{"compound": "Ti-Ni-Bi compound Ti2Ni3Bi3", "space_group": "#63", "method": "r2SCAN+rVV10", "largest atomic magnetic moment [Bohr magnetons]": 1.20, "spontaneous magnetization [T]": 0.04, "magnitude of the spin polarisation of the Fermi-level density of states [%]": 8, "FM stabilisation energy against the most favourable competing order [meV per magnetic atom]": 4}
{"compound": "antiperovskite Fe3PtN(310)", "method": "r2SCAN meta-GGA", "electron work function [eV]": 4.2}
{"compound": "Sb4Si2Te13", "space_group": "#3", "system": "non-spin-polarized", "method": "r2SCAN+rVV10", "volume per atom [Å3/atom]": 33}
{"compound": "rocksalt NaF", "space_group": "#225", "method": "QSGW with the vertex", "vertex-corrected QSGW band gap [eV]": 13.12, "smallest direct gap in vertex-corrected quasiparticle self-consistent GW [eV]": 13.12, "lab value": "band gap = 11.6 eV (NaCl structure), band gap = 11.5 eV"}
{"compound": "GdFeO3-type TbVO3", "method": "r2SCAN meta-GGA", "volume per atom [Å3/atom]": 11}
{"compound": "magnesium scandium zirconium oxide (MgSc2ZrO6)", "space_group": "#73", "method": "HSE06 hybrid DFT", "calculated smallest valence-to-conduction band separation at the same k-point [eV]": 5.32, "calculated band gap with SOC [eV]": 5.28}
{"compound": "FeBeSi", "space_group": "I4mm", "system": "(211) surface, no spin", "method": "r2SCAN meta-GGA", "remark": "may be polar", "γ_surf [J m⁻²]": 2.7}
{"compound": "iron scandium oxide (FeSc3O6)", "space_group": "#2", "method": "r2SCAN+U", "net magnetization [μB/atom]": 0.0}
{"compound": "Ni9N", "space_group": "Cmmm", "method": "r2SCAN meta-GGA", "formation energy [eV per atom]": 0.0}
{"compound": "Ti2Au5As2", "space_group": "P21/m", "method": "r2SCAN+rVV10", "calculated density [g/cc]": 12.97, "energy relative to competing phases [meV/atom]": 42, "cohesive energy of the solid [eV per atom]": 4.33, "density of states at the Fermi level [per eV per atom]": 0.46}
{"compound": "titanium oxide (Ti3O5)", "space_group": "#9", "method": "r2SCAN+U", "largest atomic magnetic moment [Bohr magnetons]": 0.68, "spontaneous magnetization [T]": 0.00, "FM stabilisation energy against the most favourable competing order [meV per magnetic atom]": -5}
{"compound": "rutile TiO2", "space_group": "P42/mnm", "method": "r2SCAN meta-GGA", "net magnetization [μB/atom]": 0.0}